Calculated properties

| formula | space group | theory | main component Vzz of the EFG tensor at B [×10²¹ V/m²] | EFG asymmetry parameter η at the B site | absolute value of eQV_zz/h at the boron nucleus [MHz] | position of the highest-frequency peak in the boron NQR spectrum [MHz] |
|---|---|---|---|---|---|---|
| Sc3Mn7B2 | R-3m | r2SCAN | -0.55 | 0.65 | 0.543 | 0.290 |